DFT results

* the reaction Ir(MeCp)(chd)* → Ir(cyclo[CH2CHCHCHCHCH])(MeCp)* + H* on Ir(211) precovered with 5.5 H per nm², 1.82 nm² cell, chd: 1,3-cyclohexadiene: RPBE//rev-vdW-DF2 (remark: an adsorbate's ring lies on the surface, and has nearly left its metal) barrier height from the adsorbed reactant to the transition state 0.60 eV